DFT results

We ran PBE on Cu2TlInSe4 (I-4, No. 82) (+1.2% uniaxial deformation along [001]) and found that its energy relative to the unstrained cell is 0.368 meV/atom and its uniaxial stress, positive in tension is 0.418 GPa.

We ran PBE on YSc2N3 (P-3m1, No. 164) (+2% uniaxial deformation along [0001]) and found that its energy relative to the unstrained cell is 5.255 meV/atom and its uniaxial stress, positive in tension is 6.937 GPa.